Calculated properties

1. lithium thulium oxide LiTmO₂ (I4₁/amd): r2SCAN meta-GGA density 7.19 g/cm³, energy above competing phases 9 meV/atom
2. WB₃P₅ (P6₃mc): r2SCAN meta-GGA density 5.19 g/cm³, energy above competing phases 25 meV/atom, cohesive energy 5.26 eV/atom
3. Li₈Sb₂O₉ (P-1): r2SCAN meta-GGA density 4.10 g/cm³, energy above competing phases 72 meV/atom, cohesive energy 4.24 eV/atom
4. cerium cobalt silicide CeCo₉Si₄ (I4/mcm): DFT (PBEsol) density 7.92 g/cm³, states at Fermi level 1.22 per eV per atom